## GaN, (H_i + Sn_Ga) complex, charge +1, spin 1/2, about Cs symmetry, nucleus: Ga with 4 N at 1.93 to 1.96 Å, 3.23 Å from the atom with the most spin, mean of 2 alike
r2SCAN on HSE06 geometries results
remark: this charge is never the stable one; the isotropic part lacks core polarization; in a test radical the isotropic part was over 25% off the all-electron value
Fermi contact term for ⁶⁹Ga: -11.3 MHz
dipolar hyperfine coupling T(⁶⁹Ga) (A∥ = A_iso + 2T): -0.54 MHz